first intermediate in the aqueous oxidation of the In-Sb bond of InCl2(H2O)-SbH2 (a cluster model of InSb) by H2O2, 3 further explicit waters, etchant at 1 mol/L, multistep oxidation; at this point: with the bond whole and no new group other than water on the metal after the oxidant has split by ωB97M-V/SMD//B3LYP-D4 → In-Sb Wiberg bond order (bond to the leaving group) 0.73, intrinsic atomic orbital charge on the central In 1.07 e, intrinsic atomic orbital charge on the leaving Sb 1.07 e
InGaZnO4 in the amorphous state, O atom (bonded to 2 In and 2 Ga; 3.60 Å from the defect) at interstitial H (charge -1; as H on metal; nearest metals Zn at 1.7 Å, In at 2.1 Å, Zn at 2.9 Å, Ga at 3.0 Å and In at 3.2 Å) by LAK on r2SCAN geometries (remark: such values missed their lab check; a learned potential made the glass; usually not the lowest form at this charge; includes a lasting rearrangement of the glass) → quadrupole coupling C_Q of ¹⁷O -2.53 MHz
aqueous conversion of [Co(C2O4)(OH)(H2O)3]⁻ (octahedral, quartet, ligand bound by 2 carboxyl O) to [Co(C2O4)(OH)(H2O)]⁻ (tetrahedral, quartet, ligand bound by 2 carboxyl O), balanced by liquid water; ligand, in any protonation state: oxalate by LC-ωPBE-D3(BJ)/SMD//B3LYP-D4 with no outer waters (remark: not checked against measurements) → standard Gibbs energy change at 25 °C -3.1 kJ/mol
single Mo adatom on the Al-terminated C2/m Al8Mo3(100) surface, ideally cut from the bulk at the most stable terminating plane, unit-cell β of 101° by PBEsol (remark: the same calculation in r2SCAN missed its lab check on pure metals' adatoms; its lowest form is Mo on Al's site plus Al adatom; a lower path may exist; uses lower magnetic states in which it wasn't relaxed) → migration barrier (across [0-10]) 2.47 eV, activation energy of diffusion, formation plus migration (across [0-10], stoichiometric crystal at 300 °C) 3.71 eV, migration barrier counted from the lowest metastable state on its path (across [0-10]) 2.40 eV, saddle-point energy relative to the unreconstructed defect (across [0-10]) 2.14 eV
the reaction 2 MoOCl4(g) + 7/4 Si2H6(g) → MoSi2(s) + MoO2Cl2(g) + 3/2 SiCl4(g) + 21/4 H2(g) by ωB97M(2) with measured sublimation enthalpies and rev-vdW-DF2's formation energy of the solid (remark: the same calculation in ωB97M-V missed its lab check) → reaction enthalpy at 298 K -7.46 eV
the reaction Mo(acac)3(g) + 3/2 H2(g) → Mo(s) + 3 CH3CCC(CH3)O(g) + 3 H2O(g), acac: acetylacetonate by r2SCAN+rVV10//rev-vdW-DF2 (remark: this method missed its lab check, putting depositions too far uphill) → electronic reaction energy 7.76 eV, reaction free energy with each gas at 1 bar (200 °C) 4.14 eV, reaction free energy with each gas at 1 bar (300 °C) 3.39 eV, reaction free energy with each gas at 1 bar (400 °C) 2.65 eV
clean β-Si3N4(10-10) surface, etch step HBr(g) → Br (on 1 Si) + H (on 1 N) (HBr splitting its H-Br bond, starting over Si and N), simulation box with 1.32 nm² in-plane area by r2SCAN+rVV10 (remark: charges from the smooth valence density) → Bader charge of the reacting N atom at the transition state -2.26 e, Bader charge of the reacting Si atom at the transition state 2.98 e, Bader charge of the reacting Br atom at the transition state -0.30 e, Bader charge of the reacting H atom at the transition state 0.32 e
surface-hydroxylated m-HfO2(-111) (2.3 OH_t and 2.3 OH_br per nm²), Cl atom (in Cl3Hf; bonded to Hf, and to Hf of the surface; Cl-Hf 2.58 Å, Cl-surface Hf 2.73 Å) of the adsorbed product of the step O-H* + HfCl4 → O-HfCl3* + HCl, adsorption density 0.76 nm⁻² by r2SCAN ΔSCF on r2SCAN+rVV10 geometries (remark: its lab check passed, but had no case like this; the product may have lower forms) → core-level Cl 2p3/2 binding energy (from the vacuum level of the adsorbate-free surface, calibrated to one measured line) 203.58 eV
bilayer HfSe2 stacked AbC AcB with one layer rotated in plane by 180°, 2 GPa out-of-plane compression, bottom-to-top site notation, anions capitalized by r2SCAN+rVV10 (remark: not checked against measurements) → valence band maximum relative to the vacuum above (at Γ) -5.831 eV, share of the valence band maximum on layer 1 from the bottom 73 %, share of the valence band maximum on layer 2 from the bottom 27 %, conduction band minimum relative to the vacuum above (at M) -4.962 eV, share of the conduction band minimum on layer 1 from the bottom 10 %, share of the conduction band minimum on layer 2 from the bottom 90 %
silicon, Zn_{Si}–O_{i} pair, charge -1, spin 1/2, about Cs symmetry, nucleus: Si with 4 Si at 2.35 to 2.36 Å, 7.27 Å from the atom with the most spin by HSE06 (remark: the isotropic part lacks core polarization) → principal ²⁹Si hyperfine value (smallest in size) -30.0 MHz, principal ²⁹Si hyperfine value (middle in size) -31.4 MHz, principal ²⁹Si hyperfine value (largest in size) -41.7 MHz
the reaction WO(N(CH3)2)* → WO* + N(CH3)2* on W(110) by RPBE//rev-vdW-DF2 (remark: this method puts whole depositions too far uphill) → reaction energy (each species adsorbed separately) 0.88 eV
α-cristobalite SiO2(101) with 4.9 Q³ silanols/nm², F atom (bonded to Ge; accepting an H bond from O; one of 3 alike) of intact adsorbed GeF4, adsorption density 0.61 nm⁻² by PBEsol ΔSCF on r2SCAN+rVV10 geometries (remark: its lab check passed, but had no case like this; at best metastable, as a reacted form is lower) → core-level F 1s binding energy (from the vacuum level of the adsorbate-free surface, calibrated to one measured line) 692.07 eV
amorphous phase of In-Ga-Zn-O with 1:3:2 cation stoichiometry, O atom (bonded to 3 Ga; 3.72 Å from the defect) at an O vacancy (charge 0; the missing O was bonded to 1 In and 2 Ga; nearest metals Ga at 1.5 Å, Ga at 1.6 Å, In at 2.7 Å, Zn at 3.3 Å and In at 3.5 Å) by r²SCAN (remark: not checked against measurements; a learned potential made the glass; with the core hole its sign may differ) → initial-state O 1s binding-energy shift (relative to its element's mean in the defect-free film) 0.20 eV, initial-state O 1s binding-energy shift (relative to the same atom without the defect) -0.12 eV
amorphous phase of In-Ga-Zn-O with 2:2:1 cation stoichiometry, In atom (neighbours O at 2.07, 2.08, 2.09, 2.20 and 2.23 Å; nearest metal Ga at 2.95 Å; 3.64 Å from the defect) at interstitial H (charge +1; as a hydroxyl; nearest metals In at 2.4 Å, In at 2.6 Å, Ga at 2.7 Å, In at 3.1 Å and In at 3.3 Å) by LAK ΔSCF on r2SCAN geometries (remark: not checked against measurements; a learned potential made the glass; includes a lasting rearrangement of the glass; without the cell's charged background, about 0.2 eV higher per unit of positive charge) → core-level In 3d binding-energy shift (relative to its element's mean in the defect-free film) 0.15 eV
hydroxylated monoclinic ZrO2(-111), with 2.3 terminal OH, 2.3 bridging OH and 2.3 H2O per nm², etch step *Zr + *OH + HF(g) → *Zr-F + H2O(g) (HF turning OH into H2O), simulation box with 1.33 nm² in-plane area by RPBE//r2SCAN+rVV10 (remark: not checked against measurements) → adsorption energy before reaction (negative if bound) -0.49 eV, reaction energy (from the separated reactants to the separated products) -0.52 eV, reaction energy (from the separated reactants to the separated products, at the best site found) -0.58 eV, reaction energy (from the separated reactants to the adsorbed products, before desorption) -0.94 eV
surface-hydroxylated (0001) α-Al2O3 (areal density of bridging OH = 15.3 nm⁻²), Cl atom (in Cl3Zr; bonded to Zr; accepting an H bond from O; Cl-Zr 2.46 Å) of the adsorbed product of the step O-H* + ZrCl4 → O-ZrCl3* + HCl, adsorption density 0.73 nm⁻² by HSE06 ΔSCF on r2SCAN+rVV10 geometries (remark: not checked against measurements; the product may have lower forms) → core-level Cl 2p3/2 binding-energy shift (relative to Cl bonded to Zr in gaseous ZrCl4) -3.64 eV
initially bare rutile TiO2(110), after replacing 2.6 O per nm² by 2 F each, 1.15 nm² cell by HSE06//r2SCAN+rVV10 (remark: sensitive to the slab's thickness) → highest occupied level of the slab's upper half (relative to vacuum) -9.37 eV, lowest unoccupied level of the slab's upper half (relative to vacuum) -5.59 eV
the gas-phase dissociative ionization e⁻ + HfMeF2 → HfF2 + CH3⁺ + 2 e⁻ by r2SCAN-D4//ωB97X-D3(BJ) (remark: not checked against measurements; the spin-orbit correction may lower a closed shell slightly too much) → thermochemical threshold energy at 0 K 13.25 eV
the gas-phase protolysis HfF4 + HCOOH → Hf(HCOO)F3 + HF by transition-state theory with Eckart tunneling on ωB97M-V//ωB97X-D3(BJ) (remark: this method missed its lab check on rates; overstated, as the saddle lies below the reactants) → log10 of the rate constant in cm³ molecule⁻¹ s⁻¹ (100 °C, high-pressure limit) -12.1, log10 of the rate constant in cm³ molecule⁻¹ s⁻¹ (200 °C, high-pressure limit) -12.5, log10 of the rate constant in cm³ molecule⁻¹ s⁻¹ (300 °C, high-pressure limit) -12.7, log10 of the rate constant in cm³ molecule⁻¹ s⁻¹ (400 °C, high-pressure limit) -12.9
amorphous In-Ga-Zn oxide (In:Ga:Zn = 4:1:1), O atom (neighbours In at 2.17 Å (which has 6 O), In at 2.20 Å (6 O), In at 2.35 Å (6 O), In at 2.36 Å (5 O); 3.47 Å from the defect) at an O vacancy holding one H (charge -1; as H on metal; the missing O was bonded to 4 In; nearest metals In at 1.8 Å, In at 2.0 Å, In at 2.6 Å, In at 2.8 Å and In at 3.4 Å) by HSE06 ΔSCF on r2SCAN geometries (remark: not checked against measurements; a learned potential made the glass; it may ionize in a larger cell; metals trap two of the electrons, and in HSE06 such forms are almost never as stable as charge +1; without the cell's charged background, about 0.2 eV higher per unit of positive charge) → core-level O 1s binding-energy shift (relative to its element's mean in the defect-free film) -0.38 eV
polar orthorhombic (Pca21) ZrO2 with Ba on 3.12% of the cation sites and compensating vacancies on 1.56% of the O sites, (001) film at +1% biaxial strain, one quasi-random Zr31BaO63 cell, single domain, axis 1 the long one and 3 along the polarization as counted from fluorite by r²SCAN (remark: not checked against measurements) → elastic constant C44 79 GPa, elastic constant C55 66 GPa, elastic constant C66 96 GPa
gas-phase reaction Hf(NMe2)3(OCH2CF3) → Hf(NMe2)3 + OCH2CF3 by r2SCAN-D4//PBE0-D3(BJ) (remark: not checked against measurements) → bond dissociation enthalpy at 298 K 497.8 kJ/mol
an extra Cl atom in amorphous Ti42Si8N50, in one cell, at the most stable site, with nearby atoms Ti 2.44, Ti 2.55, Ti 2.62, Ti 2.75 Å away by r²SCAN (remark: a most stable site has a host atom moved to another place, and a lower one may have been missed; a learned potential made the glass) → vibrational frequency of Cl in the fixed host (lowest of three modes) 152 cm⁻¹, vibrational frequency of Cl in the fixed host (middle of three modes) 243 cm⁻¹, vibrational frequency of Cl in the fixed host (highest of three modes) 311 cm⁻¹
gas-phase reaction between RuF5 and atomic H yielding RuF4 and HF by abstraction by transition-state theory with Eckart tunneling on ωB97M-V//ωB97X-D3(BJ) (remark: not checked against measurements; overstated, as the saddle lies below the reactants) → log10 of the rate constant in cm³ molecule⁻¹ s⁻¹ (100 °C, high-pressure limit) -8.7, log10 of the rate constant in cm³ molecule⁻¹ s⁻¹ (200 °C, high-pressure limit) -8.8, log10 of the rate constant in cm³ molecule⁻¹ s⁻¹ (300 °C, high-pressure limit) -9.0, log10 of the rate constant in cm³ molecule⁻¹ s⁻¹ (400 °C, high-pressure limit) -9.2